DFT results

A Ga atom (neighbours O at 1.89, 1.90, 2.00 and 2.13 Å; H at 1.64 Å; nearest metal Zn at 2.87 Å; 1.64 Å from the defect) at interstitial H (charge -1; as H on metal; nearest metals Ga at 1.6 Å, Zn at 1.8 Å, Zn at 2.5 Å, Ga at 2.6 Å and Zn at 2.7 Å) in non-crystalline InGaZnO4 formed by cooling at 3 kelvin per picosecond was studied in r2SCAN ΔSCF (remark: not checked against measurements; a learned potential made the glass; usually not the lowest form at this charge; without the cell's charged background, about 0.2 eV higher per unit of positive charge), where its gallium 2p core-level binding energy minus its mean value in the film without defects equals -0.18 eV.

Within r2SCAN ΔSCF, a nearest-neighbor Va_O–S_O pair in monoclinic Ga2O3 (charge 0, on the O site with 3 Ga at 1.84 to 1.94 Å, atom: Ga with 2 O at 1.90 to 1.91 Å, 1 S at 2.23 Å and 1 Ga at 2.53 Å, 1.4 Å from the defect) (remark: such values missed their lab check, which had only other elements) is found to have a gallium 2p core-electron binding energy minus its value at the same site in the defect-free lattice of -0.29 eV, a Ga 2p BE shift referenced to the mean over Ga sites in the pristine host of -0.25 eV, an initial-state contribution to the Ga 2p core-level shift relative to the same site in the perfect crystal of 0.41 eV and a final-state term of the Ga 2p CLS (referenced to the equivalent site in the defect-free bulk) of -0.70 eV.